Simulation summary

[PBEsol ΔSCF on HSE06 geometries] SiO2 layer on the 4H-SiC(1-100) surface, O atom (bonded to 1 C at 1.44 Å and 1 Si at 1.62 Å with an angle of 122°; 2.6 Å from the defect's centre; 1.0 Å into the amorphous SiO2 from the interface) at a Si dangling bond (backed by three C) (charge 0; spin moment 1 μB; 0.4 Å into the 4H-SiC from the interface) in a stack (remark: atoms' shifts narrowly missed their lab check; one small model of the interface): initial-state O 1s CLS vs. the mean line of the defect-free a-SiO2 interior = 0.33 eV, final-state relaxation component of the oxygen 1s photoemission shift from the average line inside the amorphous SiO2 before the defect is introduced = -0.93 eV
[r2SCAN ΔSCF on r2SCAN+rVV10 geometries] hydroxylated h-La2O3(0001) with 10.0 OH nm⁻², surface O atom (bonded to 2 H and 2 La; donating 2 H bonds to O; 0.3 Å above the adsorbate-free surface's top heavy atom) beside reacted HBr (split into Br (on La) and H (on O)), coverage 0.83 per nm² (remark: its lab check passed, but had no case like this; one of several forms of this termination; the surface is metastable, as it has a lower form; the substrate's O line converged slowly; other products may be lower): O 1s core-level shift excluding final-state screening, relative to the same line of the substrate = 2.13 eV
[r2SCAN ΔSCF on r2SCAN+rVV10 geometries] bare (110) face of GaAs, O atom (bonded to Ru) of intact adsorbed RuO4, coverage 0.74 per nm² (remark: not checked against measurements; partly dissociated, with a bond stretched by over 18%; a bond of the surface opens): initial-state contribution to the O 1s core-level shift relative to O bonded to Ru in gas-phase RuO4 = -0.61 eV
[r2SCAN ΔSCF on r2SCAN+rVV10 geometries] hydroxylated α-Al2O3(0001) (15.3 bridging OH/nm²), O atom (in a molecule with no bond to the surface; bonded to C; accepting 2 H bonds from O) of intact adsorbed butanal, coverage 0.73 per nm² (remark: not checked against measurements): initial-state part of the O 1s shift (relative to O bonded to C in gaseous butanal) = -0.03 eV
[r2SCAN ΔSCF on r2SCAN+rVV10 geometries] hydroxylated wurtzite ZnO(0001), with 5.6 bridging OH per nm², surface O atom (bonded to Zn, and to Cl of the adsorbate; accepting an H bond from O; 0.7 Å above the adsorbate-free surface's top heavy atom) beside reacted Cl2 (split into Cl (on Zn) and Cl (on O and Zn)), coverage 0.92 per nm² (remark: its lab check passed, but had no case like this; the slab has an unscreened polarization field; the slab's own field lowers the top's lines by roughly 0.2 eV against the substrate's; other products may be lower): O 1s core-level shift excluding final-state screening, relative to the same line of the substrate = 0.87 eV
[r2SCAN ΔSCF on r2SCAN+rVV10 geometries] clean (100) surface of germanium with p(2×2) ordering of buckled dimers, O atom (bonded to Mo) of intact adsorbed MoOCl4, coverage 0.78 per nm² (remark: not checked against measurements; at best metastable, as a reacted form is lower): initial-state contribution to the O 1s core-level shift relative to O bonded to Mo in gas-phase MoOCl4 = -0.89 eV